Simulation summary

MoP (P-6m2), free-standing 0.84 nm thick (10-10) film, 6 atomic layers, unlike faces with the top one P-terminated, with 9.7 N atoms/nm² adsorbed in an ordered layer on the top face, 300 K, current along [1-210] by PBEsol on rescaled r2SCAN geometries (remark: not checked against measurements) → ballistic conductance per width 5.55 G₀/nm, ballistic conductance per cross-sectional area 0.515 ×10¹⁵ S/m², ratio to the bulk's ballistic conductance per area 0.820, ratio to the bulk's conductivity (at the same constant relaxation time) 0.662, ratio to the clean film's ballistic conductance (along the same crystal direction) 0.698
elementary step HCO* + * → CH* + O* on tetragonal MoSi2(112) with Si termination by harmonic transition-state theory on RPBE//rev-vdW-DF2 (remark: the surface itself rearranges) → log10 of the backward rate constant in s⁻¹ (300 °C, per site at unit coverages) -4.4
2H-MoSe2 (P63/mmc) with P on 2.08% of the Se sites (6.7×10²⁰ cm⁻³), bulk layered crystal, periodic array of neutral dopants, at the undoped r2SCAN+rVV10 lattice, no spin-orbit coupling by r2SCAN on r2SCAN+rVV10 geometries (remark: the same calculation in HSE06 missed its lab check) → calculated change in the band gap on doping (between the host-like band edges) -0.090 eV
bare Ru(0001) slab, reaction Hf(NO3)4 → HfN4O12* (with its ring open) at a full inhibitor layer of butanethiol (bound by BuSH → C4H9S* + ½ H2; 5.7 per nm²), 1.57 nm² supercell by optB88-vdW//r2SCAN+rVV10 (remark: not checked against measurements; an unconfirmed saddle; the inhibitors move aside, over an unknown barrier) → transition-state energy (relative to the separated reactants) 1.70 eV
amorphous In-Zn oxide (In:Zn = 1:1), H atom (of a hydroxyl; nearest O at 1.031 and 1.49 Å; its O has Zn at 1.96 Å (which has 4 O), Zn at 2.03 Å (5 O), Zn at 2.04 Å (4 O)) at interstitial H (charge -1; as a hydroxyl; nearest metals Zn at 2.5 Å, Zn at 2.6 Å, Zn at 2.7 Å, In at 2.8 Å and Zn at 3.0 Å) by LAK on r2SCAN geometries (remark: such values missed their lab check, which had only other elements; a learned potential made the glass; it may ionize in a larger cell; metals trap two of the electrons, and in HSE06 such forms are almost never as stable as charge +1; includes a lasting rearrangement of the glass) → quadrupole coupling C_Q of ²H 0.127 MHz, field-gradient asymmetry η 0.06
monoclinic (P21/c) Hf0.5Zr0.5O2 where Al occupies 3.12% of the cation sites and F occupies 1.56% of the anion sites, cell and ions relaxed to zero stress, single Zr16Hf15AlO63F SQS cell by r2SCAN+rVV10 → effective coordination number of Al 5.2, mean bond length of Al 1.925 Å, effective coordination number of Hf 6.7, mean bond length of Hf 2.126 Å, effective coordination number of Zr 6.6, mean bond length of Zr 2.136 Å
gas-phase dissociative electron attachment e⁻ + BMe2F → BMeF + CH3⁻ by PBE0-D3(BJ)//ωB97X-D3(BJ) (remark: not checked against measurements) → thermochemical threshold energy at 0 K 4.48 eV
substitutional defect Se_Ga in an unsupported GaSe sheet one monolayer thick by dielectric-dependent range-separated hybrid r2SCAN (remark: such values missed their lab check) → transition level above valence band (+1/0) 0.81 eV, transition level below conduction band (+1/0) 2.92 eV, transition level relative to the vacuum level (+1/0) -5.98 eV, transition level above valence band (0/-1) 1.60 eV, transition level below conduction band (0/-1) 2.14 eV, transition level relative to the vacuum level (0/-1) -5.19 eV